Simulation summary

Within r2SCAN+rVV10, one HF molecule in H-free amorphous silicon oxycarbide with 9 at.% C (Si42C10O64 model) (closest guest–host pair H···O at 1.57 Å, in one cell's bottleneck, bounded by a ring of 9 Si plus 9 O and centred 2.42 Å from the nearest atom of the glass without the guest) (remark: the glass is a bond-switching model; for the intact gas, which may also react with the glass) is found to have a hopping distance for the barrier crossing of 3.5 angstrom, a largest shift in position of a glass atom from before to after the hop of 0.1 angstrom, a barrier height of that single hop above the higher of its two minima, at coarser numerical settings of 0.15 eV and an E_m of that single hop from its lower-energy site (coarser settings) of 0.23 eV.
the reaction Al(CH3CH(CH3)O)(N(CH3)2)* → Al(CH3CH(CH3)O)* + N(CH3)2* on Al-terminated γ-TiAl(110) was studied in r2SCAN+rVV10//rev-vdW-DF2 (remark: this method puts whole depositions too far uphill; the slab's lower magnetic state isn't used), where its reaction energy at infinite separation of the adsorbed species equals 0.64 eV.
a single oxygen vacancy with an added NH unit near the amorphous Al2O3/amorphous InGaZnO4 heterointerface (distance from interface 2 into the amorphous InGaZnO4: 0.7 Å) was studied in HISS (remark: one site in one model; the passivant doesn't stay bonded at the defect; includes a wider rearrangement of the stack; an unsure charge correction; the same calculation in HSE06 missed its lab check), where its E_t − E_v (+4/+2), a-InGaZnO4 equals 1.03 eV.
Within CCSD(T)//ωB97X-D3(BJ), the Mo(C2H4)(CO)⁺ + CO + 2e⁻ channel in electron ionization of gas-phase Mo(C2H4)(CO)2 (remark: not checked against measurements; some of this molecule's thresholds have a large triples correction; a ground state's spin is unsure) is found to have an E_th (thermochemical, 0 K) of 8.54 eV.
H2O adsorbed on a full inhibitor layer of acetic acid (bound by AcOH + OH* → C2H3O2* + H2O; 5.7 per nm²) on wurtzite CoO(0001) with 5.7 bridging OH per nm² (a model of cobalt's native oxide) (1.40 nm² cell) was studied in rev-vdW-DF2//r2SCAN+rVV10 (remark: r2SCAN+rVV10 missed its lab check on layers' densities and losses; this method nearly closes the oxide's gap), where its molecular E_ads, negative for exothermic adsorption equals -0.56 eV.
An ordered monolayer of the carboxylic acid C7H6O2 (R-COOH → RCOO* + ½ H2, R = phenyl) on clean Cu(111) single-crystal surface was studied in r2SCAN+rVV10 on rev-vdW-DF2 geometries (remark: not checked against measurements; a small difference, which magnifies errors), where its reaction energy per additional molecule as coverage goes from 3.64 to 4.55 nm⁻² (negative if favourable) equals -1.8 eV and its reaction energy per additional molecule as coverage goes from 4.55 to 5.21 nm⁻² (negative if favourable) equals -0.3 eV.
the gas-phase reaction MoF5 → MoF4 + F was studied in r2SCAN-D4//PBE0-D3(BJ), where its reaction enthalpy for bond cleavage at 298 K equals 424.3 kJ mol⁻¹.
Within DD-RSH-CAM, As_{i} in aluminum antimonide (remark: a lower state may be missing; this method missed its lab check) is found to have a max. stable charge state q of 1 e and a lowest stable net charge of -1 e.
Within r2SCAN+rVV10//rev-vdW-DF2, CH3C(CH)(CH3)NH2* → CH3C(C)(CH3)NH2* + H* on Rh(111) (remark: not checked against measurements; the slab's lower magnetic state isn't used) is found to have a reaction energy at infinite separation of the adsorbed species of -0.38 eV.
Within transition-state theory on r2SCAN+rVV10, the etch step CF4(g) → CF2 (on 1 N) + 2 F (each on 1 Si) (CF4 breaking its C-F bond) on clean β-Si3N4(0001) surface (1.50 nm² supercell) (remark: not checked against measurements; the surface is metastable, as it has a lower form) is found to have a log10 of the rate of passing over the activation barrier in s⁻¹ per available site, gas reactant at 1 Torr, 25 °C of 0.5, a log10 of the rate of passing over the activation barrier in s⁻¹ per available site, gas reactant at 1 Torr, 250 °C of 1.5, a log10 of the rate of passing over the activation barrier in s⁻¹ per available site, gas reactant at 1 Torr, 600 °C of 2.3, a log10 of the surface reaction rate constant in s⁻¹ at 25 °C, from the adsorbed state of 5.1, a log10 of the surface reaction rate constant in s⁻¹ at 250 °C, from the adsorbed state of 8.7 and a log10 of the surface reaction rate constant in s⁻¹ at 600 °C, from the adsorbed state of 10.6.
Within PBEsol on HSE06 geometries, a Si dangling bond (backed by three O) with added F (charge 0; 5.6 Å into the amorphous SiO2 from the interface; nearest its centre are F at 0.8 Å, Si at 0.8 Å and O at 2.0 Å) in a stack of nitrogen-containing SiO2 on the (001) surface of silicon (remark: atoms' shifts narrowly missed their lab check; one small model of the interface) is found to have an initial-state Si 2p binding energy shift due to the defect, for a single atom 0.8 Å from the defect centre of 0.74 eV, a mean initial-state O 1s core-electron binding energy shift (ΔCEBE) induced by the defect on 3 atoms lying 2.0 Å from its centre of 0.21 eV, an initial-state Si 2p binding energy shift due to the defect, for a single atom 3.1 Å from the defect centre of 0.09 eV, an initial-state Si 2p binding energy shift due to the defect, for a single atom 3.2 Å from the defect centre of 0.10 eV, an initial-state O 1s binding energy shift due to the defect, for a single atom 3.2 Å from the defect centre of -0.08 eV and an initial-state Si 2p binding energy shift due to the defect, for a single atom 3.3 Å from the defect centre of 0.10 eV.
Within HSE06 + Boltzmann transport with a constant mean free path, Pb2P3O10 (space group Cm) (r2SCAN structure, axes c < a < b) (remark: the same calculation in r2SCAN missed its lab check; so anisotropic that a polycrystal's value can lie far from the mean) is found to have a Hall carrier concentration n_H at 295 K (from the magnitude of the mean R_H) of 2.35 ×10²² cm⁻³ and a Hall mobility μ_H at 295 K per nanometer of mean free path of 0.581 cm²/Vs.